Simulation summary

the aqueous cleavage of the Si-O bond of Si(OH)3-OGa(OH)2(H2O) (a cluster model of a silicate of Ga) by acid hydrolysis with H3O⁺, 3 further explicit waters, etchant at 1 mol/L, associative path by ωB97M-V/SMD//B3LYP-D4 (remark: this method missed its lab check; includes the metal's uptake of water; the metal may hold too few waters; forms with a further bridge, which can be much lower, were left out) -> electronic energy of the exit-channel complex relative to the separated-reactant asymptote -68.2 kJ mol⁻¹
aqueous cleavage of the Si-N bond of Si(NHSiH3)2F-NHSiH3 (a cluster model of silicon nitride) by HO2⁻ (keeping its O-O bond), associative pathway, 3 additional explicit waters, etchant concentration 1 mol/L by ωB97M-V/SMD//B3LYP-D4 (remark: this method missed its lab check) -> electronic energy of the exit-channel complex relative to the separated-reactant asymptote -106.4 kJ mol⁻¹